According to transition-state theory on r2SCAN+rVV10 (no better than guessing on published processes), the initial uptake of tetrakis(dimethylamido)hafnium after the inhibitor bis(dimethylamino)dimethylsilane (100 Pa; a full layer wherever it stays) on clean W(110) surface versus an a-HfO2 surface with 6.7 OH groups per nm² (partial pressure of the precursor: 10 Pa) (remark: this method missed its lab check on sticking probabilities; first steps on ideal surfaces, not a film's selectivity; one patch of a glass that a learned potential made; the limits are for a further step that takes 1 s or no time; this approach missed its lab check on selectivity; uptake on HfO2 is rough; uptake on W(110) may be too high) has a lower limit of log10 of the uptake rate on W(110) over that on HfO2 (150 °C) of -8.7, a lower limit of log10 of the uptake rate on W(110) over that on HfO2 (250 °C) of -6.9, a lower limit of log10 of the uptake rate on W(110) over that on HfO2 (350 °C) of -5.7, a upper limit of log10 of the uptake rate on W(110) over that on HfO2 (150 °C) of -3.5, a upper limit of log10 of the uptake rate on W(110) over that on HfO2 (250 °C) of -2.7 and a upper limit of log10 of the uptake rate on W(110) over that on HfO2 (350 °C) of -2.1.